Simulation summary

Mo (molybdenum) (Im-3m), random substitution of molybdenum by rhenium, 25.0 per 100 lattice sites by r2SCAN on PBEsol geometries → approximate relative contribution of molybdenum to the PDOS at EF 73 %, approximate relative contribution of rhenium to the PDOS at EF 27 %
H-terminated Si(100)-(2×1) (one H per dimer atom), band of the rock of CH2 bonded to C and N (mixed with the rock of CH3 bonded to C; 6 modes per cell) at the reacting site after the step Si-H* + Hf(NEt2)4 → Si-Hf(NEt2)3* + HNEt2, 1.2 nm² cell by rev-vdW-DF2 (remark: not checked against measurements; the product may have lower forms) → IR band intensity per simulation cell (electric field along the surface normal) 1.6 km/mol